Computed values

monoclinic AgCrP₂Se₆ (C2) was studied in r²SCAN+rVV10 and PBEsol+U, where its 44 component of the elastic stiffness tensor in Voigt notation equals 7.3 GPa, its 55 component of the elastic stiffness tensor in Voigt notation equals 7.7 GPa, its 66 component of the elastic stiffness tensor in Voigt notation equals 28.5 GPa, its 15 component of the elastic stiffness tensor in Voigt notation equals 0.0 GPa, its 25 component of the elastic stiffness tensor in Voigt notation equals -0.6 GPa and its 35 component of the elastic stiffness tensor in Voigt notation equals -0.2 GPa.
Within r²SCAN+U and HSE06, orthorhombic yttrium molybdenum oxide (Y₅Mo₂O₁₂) (Pmn2₁) is found to have a 44 component of the elastic stiffness tensor in Voigt notation of 56.6 GPa, a 55 component of the elastic stiffness tensor in Voigt notation of 67.3 GPa and a 66 component of the elastic stiffness tensor in Voigt notation of 80.9 GPa.
AgCoRhF6 (P312) was studied in r²SCAN+U and HSE06, where its 11 component of the elastic stiffness tensor in Voigt notation equals 103 GPa, its 12 component of the elastic stiffness tensor in Voigt notation equals 62.6 GPa, its 13 component of the elastic stiffness tensor in Voigt notation equals 46.3 GPa, its 33 component of the elastic stiffness tensor in Voigt notation equals 50.8 GPa, its 44 component of the elastic stiffness tensor in Voigt notation equals 17.2 GPa and its 15 component of the elastic stiffness tensor in Voigt notation equals -4.5 GPa.
Within r2SCAN, monoclinic calcium zinc fluoride (CaZn₃F₈) (Cm) is found to have a 46 component of the elastic stiffness tensor in Voigt notation of 1.1 GPa.